Computed values

Task: estimate the r²SCAN result for Sr₂BiAlS₅ (Cmc2₁).
Answer: total (electronic + ionic) dielectric constant 21

Q: What does HSE06+SOC give for p-type transport in sillenite-type Bi₁₂TiO₂₀?
A: The thermoelectric power at 300 K and a carrier density of 1e+18 cm⁻³ is 608 uV/K, the thermoelectric power at 300 K and a carrier density of 1e+19 cm⁻³ is 411 uV/K, the thermoelectric power at 300 K and a carrier density of 1e+20 cm⁻³ is 219 uV/K and the thermoelectric power at 300 K and a carrier density of 1e+21 cm⁻³ is 76 uV/K.